MgSiAs2 (magnesium silicon arsenide) in Pna21, no. 33, (010) surface plane, film 12.6 angstroms in thickness by PBE -> ionization potential 5.3 eV
Ga2SeS in P3m1, no. 156, 2D sheet, 3 ML by PBE+D3(BJ) (remark: doubtful) -> ionization potential 5.9 eV
InGaS2 in R3m, no. 160, 2D sheet, 3 ML by PBE+D3(BJ) (remark: doubtful) -> ionization potential 6.3 eV
Mo2Se3S, sheet by rSCAN (remark: doubtful) -> ionization potential 5.5 eV
As2Se2S, 2D sheet by PBE -> ionization potential 5.3 eV
Ge2Al2Se5 in P-3m1, no. 164, 2D sheet, 2 ML by rVV10 -> ionization potential 5.3 eV
ScSbSe2Te, sheet by HSE06 (remark: doubtful) -> ionization potential 5.0 eV
rutile-type silica, (110) surface plane, film 11.8 angstroms in thickness by HSE06@PBE -> ionization potential 9.3 eV [measured: SiO2 (amorphous): ionisation energy = 9.4 eV]